Computed values

4H-SiC in P63mc, B on Si's site next to interstitial H, in its lowest form at each charge by DFT-HSE06 (remark: a charge isn't stable at this strain; not checked against measurements) → transition level above the valence band top at -2% biaxial strain in the (001) plane (0/-1) 2.996 eV
o-HfO2 in Pca21, no. 29, interstitial hydrogen atom complexed with a fluorine atom occupying an oxygen lattice site (H_i–F_O), in its lowest form at each charge by DFT-HSE06 (remark: it may have changed its form; not checked against measurements) → transition level above the valence band top at -2% biaxial strain in the (001) plane (0/-2) 5.368 eV